DFT results

Formula; Symmetry; Case; observed; Method; Remark; Result
SrO; Fm-3m, no. 225; in the BaO lattice; unstrained SrO (cubic, Fm-3m): shear modulus 59 GPa (polycrystal, 293 K), Young's modulus 143 GPa (polycrystal, 293 K); revPBE+D3(BJ); -; "harmonic mean of the directional hole effective masses 0.929 m0; G_VRH 25.76 GPa; aggregate Young's modulus Y (VRH) 58.23 GPa; elastic constant C11 38.76 GPa; elastic constant C12 19.99 GPa"
Sc2In3AlN6; Fmmm; +1.5% shear strain between [010] and [001]; -; DFT-PBE; doubtful: the k-points may have missed a band edge, or a crossing of bands; harmonic mean of the directional hole effective masses 0.604 m0
Sn₃Ge₃N₈; C2, no. 5; uniaxial strain ∥ [100]: +0.5%; -; DFT-r2SCAN; doubtful; harmonic mean of the directional hole effective masses 1.532 m0
In2PCl; P-6m2; -; -; DFT-PBE; -; harmonic mean of the directional hole effective masses 1.290 m0
Ge₂SSe₃; C2, no. 5; -; -; DFT-PBE; doubtful; harmonic mean of the directional hole effective masses 0.533 m0
AlBN2; R3m; -; -; SCAN; doubtful; harmonic mean of the directional hole effective masses 0.676 m0
HfZrGe₂O₈; I-4, no. 82; -; -; DFT-r2SCAN; doubtful; harmonic mean of the directional hole effective masses 1.438 m0
HfSnTi₂O₈; P2, no. 3; -; -; DFT-PBE; doubtful; harmonic mean of the directional hole effective masses 2.839 m0
Y₃Ga₂Al₃N₈; Pm, no. 6; -; -; SCAN; -; harmonic mean of the directional hole effective masses 1.494 m0
In₂GaAlN₄; Pm, no. 6; +2% strain along the [010] axis, no transverse cell relaxation; -; DFT-r2SCAN; -; "harmonic mean of the directional hole effective masses 0.370 m0; ΔE vs. the undeformed cell 4.063 meV/atom; uniaxial stress (tension positive) 5.111 GPa"
K₂PtC₂; P-3m1, no. 164; shear strain of +5.4% between the [11-20] and [1-100] directions; -; SCAN; doubtful; harmonic mean of the directional hole effective masses 0.415 m0
Hf₂SnGeO₈; Immm, no. 71; (001) biaxial strain, ε = -2.4%; -; r2SCAN+rVV10; -; "harmonic mean of the directional hole effective masses 1.631 m0; ΔE vs. the undeformed cell 29.86 meV/atom; mean in-plane stress (negative in compression) -17.74 GPa"